Calculated properties

CoAgAl$_2$ (P4/mmm), at 6 GPa; PBE; atomic volume 13.5 Å^3/atom
ordered Sn$_{0.625}$Si$_{0.375}$ (P$\bar{4}$3m); PBE (remark: doubtful); G$_H$ 26.65 GPa; E$_{Hill}$ 67.65 GPa; elastic constant C$_{11}$ 75.92 GPa; elastic constant C$_{12}$ 35.39 GPa; elastic constant C$_{44}$ 32.00 GPa; Poisson's ratio ν$_H$ in the Hill approximation 0.269